Calculated properties

With SOGGA, we obtain for the neutral V_Ag defect (next to 2 Ag, 4 Cu, 2 Ni and 4 Sn) in Ag₂Cu₃NiSn₂ (Pm) (32-atom supercell) a DOS within ~0.4 eV of E_F of 0.399 states/eV per atom.